{"compound": "GaN (gallium nitride)", "system": "Mg incorporated on the Ga sublattice, C3v-symmetric defect, net charge -1", "method": "RPBE at r2SCAN's lattice", "average distance between the defect Mg atom and 4 neighboring N atoms [Å]": 2.024}